DFT results

## Sr2Au4ZnSi3 (space group P-4m2), neutral Sr vacancy, 30-atom cell
r²SCAN results
average DOS within approximately ±0.4 eV of the Fermi level: 0.371 states/eV per atom

## Mg2LaPt2 intermetallic (space group Fmmm, #69)
HSE06 results
average DOS within approximately ±0.4 eV of the Fermi level: 0.406 states/eV per atom

## La2Au intermetallic (space group Pnma, #62), Cu replacing Au (CuAu), 1-in-8 replacement
r2SCAN+rVV10 results
average DOS within approximately ±0.4 eV of the Fermi level: 0.886 states/eV per atom

## C15 TaV2, Sb replacing vanadium (Sb_{V}), 1-in-16 replacement
PBEsol results
average DOS within approximately ±0.4 eV of the Fermi level: 0.940 states/eV per atom

## Nb2Al intermetallic (space group I4/mcm, #140)
HSE06 results
average DOS within approximately ±0.4 eV of the Fermi level: 0.528 states/eV per atom

## LaPdHg (space group P31m), Co substituting for Pd (next to 6 Hg and 3 La), 1 in 9
HSEsol results
average DOS within approximately ±0.4 eV of the Fermi level: 0.548 states/eV per atom
spin polarization P close to the Fermi level: -0.70 %
net μ_spin per cell: 1.904 Bohr magnetons
largest local spin magnetic moment μ_spin: 1.974 Bohr magnetons

## LaAlGe (lanthanum aluminum germanide) (space group P6_3/mmc, #194)
r2SCAN+SOC results
remark: doubtful
average DOS within approximately ±0.4 eV of the Fermi level: 0.337 states/eV per atom

## V3WMn4 intermetallic (space group Pmmm, #47)
r²SCAN results
average DOS within approximately ±0.4 eV of the Fermi level: 0.582 states/eV per atom

## CaHfCu4Al2 intermetallic (space group P-6m2, #187), neutral vacant Hf site (VHf), 32-atom supercell
PBEsol results
average DOS within approximately ±0.4 eV of the Fermi level: 0.448 states/eV per atom

## Y3N2 (yttrium nitride) (space group R-3m, #166), neutral interstitial C atom (C_{i}), 35-atom supercell
HSE06 results
average DOS within approximately ±0.4 eV of the Fermi level: 0.391 states/eV per atom

## ordered W0.25Mo1.75N (space group Pmm2, #25), neutral vacant Mo site (VMo) (site 6 of 7), 24-atom supercell
PBEsol results
average DOS within approximately ±0.4 eV of the Fermi level: 0.542 states/eV per atom

## CaCu2O3 (calcium copper oxide) (space group Pmmn, #59), H replacing O (HO) (4-fold site), doped with 8.33% hydrogen
rMS-RPBEl results
average DOS within approximately ±0.4 eV of the Fermi level: 0.270 states/eV per atom

## Ag7Zn2Ga2 intermetallic (space group Imm2, #44)
r²SCAN results
average DOS within approximately ±0.4 eV of the Fermi level: 0.244 states/eV per atom

## Sc4MoAl3 (space group I4/mmm), Ti substituting for Sc, 5% Ti
PBEsol results
remark: doubtful: the average over energy may be far from the value at the Fermi level itself, and can even change the other way
average DOS within approximately ±0.4 eV of the Fermi level: 0.594 states/eV per atom

## Zr4NbCN4 (space group R3m, #160), neutral vacant N site (VN) (site 2 of 4), 30-atom supercell
r²SCAN results
average DOS within approximately ±0.4 eV of the Fermi level: 0.349 states/eV per atom

## Ta2WAu intermetallic (space group Ama2, #40)
optB86b-vdW results
average DOS within approximately ±0.4 eV of the Fermi level: 1.072 states/eV per atom